(11-20)-oriented CaGa2 surface (P6_3/mmc), 6.8 Å slab
functional: DFT (PBE)
remark: doubtful
density of states N(E) averaged over approximately E_F ± 0.2 eV: 0.413 states/eV per atom